HfZr3Ta2N6 (Cm, #8), neutral zirconium-on-tantalum antisite (site 2 of 2), 36-atom simulation cell, with respect to the elemental phases by DFT-HSE06 (remark: doubtful: it includes the strain energy of another functional's geometry) => defect formation energy -1.33 eV